DFT results

crystal	case	method	remark	H − H(separated reactants) at 298 K [kJ/mol]
HfHF3···GeH3F product complex formed by gas-phase ligand exchange between HfF4 and GeH4	2S+1 = 1	PW6B95-D3(BJ)//ωB97X-D3(BJ)	not checked against measurements	99.4
the product complex of the gas-phase protolysis Rh(acac)(cod) + (CH3)3CNH2 → Rh((CH3)3CNH)(cod) + Hacac	singlet; Hacac: acetylacetone (enol), acac: acetylacetonate, cod: 1,5-cyclooctadiene	PBE0-D3(BJ)//ωB97X-D3(BJ)	not checked against measurements	100.9
the product complex of the gas-phase ligand exchange ReF6 + AlH(CH3)2 → ReHF5 + Al(CH3)2F	doublet	r2SCAN-D4//ωB97X-D3(BJ)	not checked against measurements; strong spin-orbit coupling is left out	-212.2
an intermediate of the gas-phase ligand exchange TaBr5 + TiCl4 → TaBr4Cl + TiBrCl3	singlet, with both the old and the new bonds	ωB97M-V//ωB97X-D3(BJ)	not checked against measurements	-34.3
WH3(O)F···BH2F product complex formed by gas-phase ligand exchange between WH2(O)F2 and BH3	2S+1 = 1	PW6B95-D3(BJ)//ωB97X-D3(BJ) (ωB97X-V for some structures)	not checked against measurements	-125.0
the reactant complex of the gas-phase reaction Si(OCH3)3(CH2CH2CH3) + cyclo[NHSiH2NHSiH2] → Si(OCH3)2(CH2CH2CH3)(NHSiH2NHSiH2OCH3)	singlet; second reactant: a molecular model of a silazane ring of two Si; surface modeled: silicon nitride	PBE0-D3(BJ)//ωB97X-D3(BJ)	not checked against measurements; a structure keeps a stray imaginary mode	-29.8
reactant complex of the gas-phase oxidative addition IrCp(CO) + Cl2 → IrCpCl2(CO)	S = 1	PBE0-D3(BJ)//ωB97X-D3(BJ)	not checked against measurements; strong spin-orbit coupling is left out	-4.0
the reactant complex of the gas-phase ligand exchange ZrH2Cl2 + SiH4 → ZrH3Cl + SiH3Cl	singlet	ωB97M-V//ωB97X-D3(BJ)	not checked against measurements	-37.1
product complex of the gas-phase protolysis Mo(N(CH3)2)4 + (CH3)2NNH2 → Mo(CH3N(CH3)NH)(N(CH3)2)3 + HN(CH3)2	2S+1 = 1	r2SCAN-D4//ωB97X-D3(BJ)	not checked against measurements	-48.7
intermediate in the gas-phase oxidative addition of GeH4 to PtCl2(CO) to give PtH(GeH3)Cl2(CO)	on the singlet surface, new bonds made with the old ones still present	r2SCAN-D4//ωB97X-D3(BJ)	not checked against measurements	-84.0
gas-phase pre-insertion complex of IrH(CO)4 and SiF2 leading to Ir(SiHF2)(CO)4	2S+1 = 1	PW6B95-D3(BJ)//ωB97X-D3(BJ)	not checked against measurements	-13.6
product complex of the gas-phase ligand exchange Rh(EtCp)(cod) + AlH3 → RhH(cod) + AlH2(EtCp)	singlet; cod: 1,5-cyclooctadiene	PBE0-D3(BJ)//ωB97X-D3(BJ)	not checked against measurements	-100.6
intermediate of the gas-phase ligand exchange Co(Me-amd)2 + AlH3 → CoH(Me-amd) + AlH2(Me-amd)	quartet, with both the old and the new bonds; Me-amd: N,N'-dimethylacetamidinate	ωB97M-V//ωB97X-D3(BJ)	not checked against measurements	-214.3
the reactant complex of the gas-phase abstraction Al(C2H5)3 + NH2 → Al(C2H4)(C2H5)2 + NH3	doublet	PW6B95-D3(BJ)//ωB97X-D3(BJ)	not checked against measurements	-172.0
initial complex of WH2Br3 with SiH4 on the gas-phase ligand-exchange pathway to WH3Br2 + SiH3Br	S = 1/2	r2SCAN-D4//ωB97X-D3(BJ)	not checked against measurements; strong spin-orbit coupling is left out	-13.4
product complex of the gas-phase reaction MoH2Cp2 + SiH(NH2)3 → MoH3Cp + Si(NH2)3(cyclo[CHCHCHCHCH])	singlet; second reactant: a molecular model of a hydride on nitride; surface modeled: silicon nitride	PW6B95-D3(BJ)//ωB97X-D3(BJ)	not checked against measurements	70.2
intermediate of the gas-phase ligand exchange Pt(CH3)2(cod) + SiH2Cl2 → PtH(CH3)(cod) + SiHCl2CH3	singlet, whose only reacting bonds are the old Pt-C and the new Pt-H; cod: 1,5-cyclooctadiene	PW6B95-D3(BJ)//ωB97X-D3(BJ)	not checked against measurements	-14.1
reactant complex of the gas-phase ligand exchange MoOCl3 + Al(N(CH3)2)3 → MoO(N(CH3)2)Cl2 + Al(N(CH3)2)2Cl	S = 1/2	PW6B95-D3(BJ)//ωB97X-D3(BJ)	not checked against measurements	-182.6
the reactant complex of the gas-phase reaction Ti(N(CH3)2)4 + cyclo[NHSiH2NHSiH2] → Ti(NHSiH2NHSiH2N(CH3)2)(N(CH3)2)3	singlet; second reactant: a molecular model of a silazane ring of two Si; surface modeled: silicon nitride	ωB97M-V//ωB97X-D3(BJ)	not checked against measurements; a structure keeps a stray imaginary mode	-34.3
the reactant complex of the gas-phase oxidative addition RhCl3 + H2O → RhH(OH)Cl3	singlet	PBE0-D3(BJ)//ωB97X-D3(BJ)	not checked against measurements; a ground state's spin is unsure	-94.8
NbH4Cl···AlH2Cl product complex formed by gas-phase ligand exchange between NbH3Cl2 and AlH3	2S+1 = 1	r2SCAN-D4//ωB97X-D3(BJ)	not checked against measurements	-146.2
reactant complex for gas-phase abstraction from TiBr4 by GeH3 to give TiBr3 and GeH3Br	S = 1/2	PBE0-D3(BJ)//ωB97X-D3(BJ)	not checked against measurements	-6.7
intermediate of the gas-phase ligand exchange Pt(acac)2 + SiCl4 → Pt(acac)Cl + SiCl3OC(CH3)(CHC(CH3)(O))	singlet, with both the old and the new bonds; acac: acetylacetonate	PBE0-D3(BJ)//ωB97X-D3(BJ)	not checked against measurements	38.8
an intermediate of the gas-phase ligand exchange WH(O)F3 + BH3 → WH2(O)F2 + BH2F	singlet, with both the old and the new bonds	PBE0-D3(BJ)//ωB97X-D3(BJ) (ωB97X-V for some structures)	not checked against measurements	-63.2
intermediate of the gas-phase addition Ta((CH3)3CN)(N(CH3)2)3 + BCl3 → Ta(BCl2NC(CH3)3)(N(CH3)2)3Cl	on the singlet surface, new bonds made with the old ones still present	r2SCAN-D4//ωB97X-D3(BJ)	not checked against measurements	-146.1
intermediate minimum on the potential energy surface for the gas-phase ligand exchange WO2Cl2 + In(CH3)3 → WO2(CH3)Cl + In(CH3)2Cl	singlet, W–Cl not yet broken, W–C already formed, no other reacting bond present	ωB97M-V//ωB97X-D3(BJ)	not checked against measurements	-36.8
the product complex of the gas-phase protolysis Sc(MeCp)3 + CH3OH → Sc(CH3O)(MeCp)2 + MeCpH	singlet; MeCpH: 1-methylcyclopentadiene	r2SCAN-D4//ωB97X-D3(BJ)	not checked against measurements	-98.6
product complex of the gas-phase ligand exchange Nb((CH3)3CN)(N(CH3)2)3 + BCl3 → Nb((CH3)3CN)(N(CH3)2)2Cl + BCl2N(CH3)2	2S+1 = 1	PBE0-D3(BJ)//ωB97X-D3(BJ)	not checked against measurements	-272.9
the product complex of the gas-phase ligand exchange TaH2Cl3 + AlH3 → TaH3Cl2 + AlH2Cl	singlet	ωB97M-V//ωB97X-D3(BJ)	not checked against measurements	-165.8
an intermediate of the gas-phase ligand exchange Ni(acac)2 + SiH3N(CH3)2 → Ni(N(CH3)2)(acac) + SiH3OC(CH3)(CHC(CH3)(O))	triplet, with both the old and the new bonds; acac: acetylacetonate	PW6B95-D3(BJ)//ωB97X-D3(BJ)	not checked against measurements; a ground state's spin is unsure	-20.2
PtClF5···BCl2F product complex formed by gas-phase ligand exchange between PtF6 and BCl3	S = 1	PW6B95-D3(BJ)//ωB97X-D3(BJ)	not checked against measurements; strong spin-orbit coupling is left out	-239.2
WHF5···GeH3F product complex formed by gas-phase ligand exchange between WF6 and GeH4	2S+1 = 1	ωB97M-V//ωB97X-D3(BJ)	not checked against measurements	71.5